crystal; space group; system; theory; result
rhombohedral TaSeS; R3m; -; LDA; average DOS within approximately ±0.2 eV of the Fermi level 0.583 states/eV per atom
tetragonal HfCuGe (001); I4/mmm; 13.3 Å slab; revPBE; average DOS within approximately ±0.2 eV of the Fermi level 0.418 states/eV per atom
trigonal AgInSe₂; P3m1; -; LDA; "average DOS within approximately ±0.2 eV of the Fermi level 0.187 states/eV per atom; GH 10.78 GPa; Young's modulus (Voigt–Reuss–Hill average) 30.42 GPa; stiffness matrix element C11 73.69 GPa; stiffness matrix element C12 56.23 GPa; stiffness matrix element C13 42.00 GPa"
CoNi4Al5; P4/m; (110) surface, 4.6 Å film; PBE; "average DOS within approximately ±0.2 eV of the Fermi level 0.646 states/eV per atom; DOS spin polarization near EF 2.66 %; largest single-site spin moment (m_max) 0.181 μB"